Simulation summary

HgCdS₂ [Pmn2₁, #31] by r²SCAN+rVV10 (remark: without LO-TO splitting) -> highest optical phonon frequency at Γ 297 cm⁻¹
CdPtF₆ [R3̄, #148] by r2SCAN (remark: without LO-TO splitting) -> highest optical phonon frequency at Γ 613 cm⁻¹